Within r2SCAN meta-GGA, Pm2Pt4P3 (I-4m2) is found to have an average Pt 4f7/2 screening shift of 0.75 eV.
PaPtP (P-6m2) (element: Pt) was studied in r2SCAN meta-GGA, where its average Pt 4f7/2 screening shift equals 0.70 eV.